Formula	System	Functional	Remark	Result
CuInP2S6-type monolayer of CuBiP2Se6 in its polar form	the polar form is taken with its dipole pointing up, in an applied vertical field D/ε0, positive upward, atoms held fixed, steps are vacuum above minus below, without the applied field's own drop	HSE06 on r2SCAN+rVV10 geometries	not checked against measurements	potential jump in a -2 V/nm applied perpendicular field -827.7 mV; potential jump in a 0 V/nm applied perpendicular field 288.4 mV; potential jump in a 2 V/nm applied perpendicular field 1404.4 mV
(Mg, Ti) co-doped layered hexagonal Al0.75Sc0.25N with 8.33% Mg and 8.33% Ti on the cation sites, layers held flat	relaxed lattice parameters and positions (zero stress), one Al28Sc12Ti4Mg4N48 SQS, no configurational averaging	r2SCAN meta-GGA	not checked against measurements	a 3.434 angstrom; c-axis lattice parameter 4.287 angstrom